Simulation summary

Ba₂ErTaO₆ (space group I4/m) by r2SCAN+rVV10 => atomic volume 15 Å³/atom
SiSeS (space group I4₁/a), temperature: 300 by r2SCAN => lattice thermal conductivity along the most conductive direction at 300 K (BTE, r2SCAN) 1.18 W/(m·K), directionally averaged lattice thermal conductivity κ_l at 300 K for a monoisotopic composition (Peierls–Boltzmann equation, r2SCAN) 0.94 W/(m·K), 4ph scattering rate Γ_4ph normalised by the total rate for heat-carrying modes at 300 K (BTE with r2SCAN force constants) 24.0 %, mean free path above which phonons carry half of the heat at 300 K (Boltzmann transport, r²SCAN) 10.1 nm, lattice contribution to the thermal conductivity along a at 300 K (Boltzmann transport, r2SCAN functional) 1.18 W/(m·K), lattice thermal conductivity along the b axis at 300 K (BTE, r2SCAN) 1.18 W/(m·K)
Sc4Si7 (space group Pmm2) by PBEsol => mass density 3.46 g/cm³, total density of states (TDOS) at E_F 0.27 per eV per atom
Cd₆InSb₄I₃ (space group R3) by r2SCAN => shear modulus G 11 GPa, Young's modulus 28 GPa
ErCoSi (space group Pnma) by r2SCAN => mass density 8.69 g/cm³, decomposition energy (negative if stable) 25 meV per atom, total density of states (TDOS) at E_F 0.65 per eV per atom
thiospinel MnSc₂S₄ by r2SCAN => fraction of the positive contribution to thermal expansion canceled by modes with negative Grüneisen parameters at 300 K (r2SCAN) 8 %, α_V/3 at 300 K (r2SCAN, full QHA) 7.8 ppm/°C
ordered CdGa₀.₅Al₀.₅SbTe (space group Pm) by r2SCAN+rVV10 => K_0 48 GPa
CoRh₂ (space group Cm) by r2SCAN => mass density 11.24 g/cm³, decomposition energy (negative if stable) 40 meV per atom, E_coh per atom 5.18 eV/atom, total density of states (TDOS) at E_F 1.05 per eV per atom
AgScSe₂ (space group R3̄m) by r2SCAN+rVV10 => K_0 73 GPa
Sr₆AuAl₇O₁₆ (space group I4̄2d) by r2SCAN => E_f -3.2 eV/atom
Hf₂ZrN₄ (130) surface (space group Cmcm) by r2SCAN => surface energy σ 1.8 J m-2
BaAl2Ge2 (space group I4/mmm) by linear response in r2SCAN => λ_e-ph 0.32